1. orthorhombic IrPdZn6 in Pmm2: DFT-r2SCAN electric field gradient V_zz at Ir -5.45 ×10²¹ V/m², Ir quadrupolar asymmetry parameter η_Q 0.80, Ir quadrupolar coupling constant C_Q (absolute value) 108 MHz, highest nuclear quadrupole resonance frequency of iridium 59.2 MHz